Computed values

rev-vdW-DF2 predicts that the reaction Ta(N(CH3)2)* + H* → Ta* + HN(CH3)2* on N-terminated ε-TaN(10-11) (remark: the saddle is only one stage's, and another may be higher; DFT didn't follow the whole path) has a Ta–C distance in the transition state, breaking bond of 3.10 Å, a d(N–H) at the transition state for the incipient bond of 1.03 Å, an abs(ν$_{imag}$) at the TS, rigid slab of 99 cm-1, a q$_{Bader}$(ads) at the TS of 0.73 e and a ΔZPE‡ (forward) of 0.10 eV.
hybrid DFT (HSE06) predicts that oxygen-vacancy–sulfur complex near the interface of an amorphous SiO$_2$ film on amorphous InGaZnO$_4$ (in the amorphous InGaZnO$_4$, 1.3 Å away from interface 1) (remark: one site in one model; shallow levels aren't counted; includes a wider rearrangement of the stack) has a stable defect charge at E$_F$ − E$_V$ = 0, with E$_V$ that of a-InGaZnO$_4$ of 4 e and a q at E$_F$ = E$_{CBM}$ of amorphous InGaZnO$_4$ of 0.00 e.
PBE0-D3(BJ) predicts that the gas-phase reaction YBr → Y + Br has a length of the Y-Br bond to the dissociating ligand before dissociation of 2.537 Å, a total Wiberg-Mayer bond order to the dissociating ligand of 1.16, a relaxed stretching force constant of the bond being broken of 173 N/m, a Bader charge of the leaving ligand in the reactant of -0.71 e and an unrelaxed electronic dissociation energy of 453 kJ/mol.
RPBE gives a cobalt-on-silicon antisite defect in B20 CoSi [P2$_1$3] (remark: not checked against measurements) a defect relaxation volume of 1.9 Å3, a difference in total spin moment between the defective and perfect supercells, M(defect) − M(perfect) of 4.7 μB, a strain derivative of the formation energy under tensile biaxial strain in the (001) plane of -29 meV/% and a strain coefficient of the formation energy for uniaxial stress along [100], tension positive of -10 meV/%.